| Formula | System | Theory | Remark | Result |
|---|---|---|---|---|
| free-standing (101) slab of tetragonal (P42/nmc) Hf₀.₅Zr₀.₅O₂ with 6 cation layers | indexed on a 3.6 × 3.6 × 5.2 Å cell, Hf and Zr in alternate planes, bare, doped with 1 La for Hf and 1 interstitial H per 45 Å² cell, dopants in the second cation layer | PBEsol on r²SCAN+rVV10 geometries | not checked against measurements; the doped film is only metastable | solution energy (taking up hexagonal La2O3 and H2O and giving off monoclinic HfO2) -0.325 eV per La; change on doping in the vacuum-level step (face near the dopants minus far face) 0.02 eV |
| free-standing (101) slab of tetragonal (P42/nmc) HfO₂ with 6 cation layers | indexed on a 3.6 × 3.6 × 5.2 Å cell, bare, doped with 2 La for Hf and 1 O vacancy per 45 Å² cell, dopants in the second cation layer | r²SCAN on r²SCAN+rVV10 geometries | not checked against measurements; the doped film is only metastable | solution energy (taking up hexagonal La2O3 and giving off monoclinic HfO2) -0.341 eV per La; change on doping in the vacuum-level step (face near the dopants minus far face) -1.38 eV |
| free-standing (101) slab of tetragonal (P42/nmc) ZrO₂ with 6 cation layers | indexed on a 3.6 × 3.6 × 5.2 Å cell, bare, doped with 2 La for Zr and 1 O vacancy per 45 Å² cell, dopants in the outermost cation layer | r²SCAN+rVV10 | not checked against measurements | solution energy (taking up hexagonal La2O3 and giving off monoclinic ZrO2) -0.921 eV per La; change on doping in the vacuum-level step (face near the dopants minus far face) -0.43 eV |